DFT results

corundum (Al₂O₃), pair made of a Si dopant on an Al site and an O monovacancy, charge -2, spin 1/2, about C1 symmetry, nucleus: Al with 5 O at 1.88 to 2.06 Å, 2.29 Å from the atom with the most spin by HSE06 hybrid DFT (remark: the isotropic part lacks core polarization) -> principal ²⁷Al hyperfine value (smallest in size) 18.5 MHz, principal ²⁷Al hyperfine value (middle in size) 20.3 MHz, principal ²⁷Al hyperfine value (largest in size) 30.5 MHz
wurtzite AlN (space group P6₃mc, no. 186), Al monovacancy, charge -2, spin 1/2, about Cs symmetry, nucleus: Al with 4 N at 1.87 to 1.90 Å, 1.87 Å from the atom with the most spin, mean of 2 alike by HSE06 hybrid DFT (remark: the isotropic part lacks core polarization) -> principal ²⁷Al hyperfine value (smallest in size) -26.9 MHz, principal ²⁷Al hyperfine value (middle in size) -30.2 MHz, principal ²⁷Al hyperfine value (largest in size) -30.8 MHz